HSE06+D3(BJ) gives CdSn3O4 (No. 38) (-1% biaxial strain in the (001) plane) a total energy per atom referenced to zero strain of 1.929 meV/atom and an average in-plane stress (tensile positive) of -1.953 GPa.
PBEsol predicts that LiNaAl2S4 (No. 82) (on the lattice of LiAgAl2S4) (remark: without LO-TO splitting) has a highest Γ-point phonon frequency of 461 cm^-1.
PET-MAD-S 1.6 (machine-learned potential) gives CaLaIrZn (Amm2) a lowest zone-center optical phonon frequency (negative if imaginary) of 79.01 cm^-1.
PBEsol predicts that HfMn2O6 (No. 162) (remark: not the ground state) has a lowest zone-center optical phonon frequency (negative if imaginary) of 170.1 cm^-1.
PBEsol predicts that Ba2SrTi3O9 (No. 156) has an enthalpy of formation of -3.23 eV per atom.
r2SCAN+rVV10 gives MoRu4Co (No. 146) (+1.6% biaxial strain in the (0001) plane) a calculated bandgap energy of 0.00 eV.
MACE-MPA-0 (machine-learned potential) predicts that Ag2Cu2TiSe4 (I-42m) has a Voigt–Reuss–Hill shear modulus of 16.26 GPa, a VRH Young's modulus of 43.81 GPa, a C11 of 69.28 GPa, a C12 of 33.86 GPa, a C13 of 37.94 GPa and a C33 of 72.65 GPa.
SevenNet-l3i5 (machine-learned potential) predicts that CdIn2GeSbAs3 (No. 8) (+1.5% uniaxial strain along [010]) has a total energy per atom referenced to zero strain of 0.990 meV/atom and a tension-positive uniaxial stress of 0.715 GPa.
PBEsol gives orthorhombic LaYO3 (Pnma) (+1.2% biaxial strain in the (001) plane) a lowest zone-center optical phonon frequency (negative if imaginary) of 71.16 cm^-1, a mean high-frequency relative permittivity of 4.643 and a directionally averaged long-wavelength refractive index of 2.155.
GW (G0W0@HSE06) gives YIn3GaN5 (No. 160) a calculated smallest valence-to-conduction band gap at the same k-point of 1.132 eV.
HSE06 predicts that Ti5Pd3 (P4/mmm) (remark: doubtful: it includes the strain energy of another functional's geometry) has an enthalpy of formation of -0.52 eV per atom.
r2SCAN predicts that Na2HgBr3Cl (Amm2) (remark: doubtful) has a harmonic average of the effective mass of holes over crystal directions of 1.457 mₑ.